First-principles data

formula; space group; case; method; atomic volume [Å3/atom]
Mo2GeSe6; C2/m, monoclinic; -; r2SCAN+rVV10; 22.1
NiAgAl2; Fm-3m, cubic; -; LDA; 13.3
Fe2YO; Imma, orthorhombic; uniaxially strained by -0.5% along [010]; PBEsol; 13.9
Sn2Pb2GeSTe4; Imm2; -1% biaxial strain in the (001) plane; PBEsol; 29.5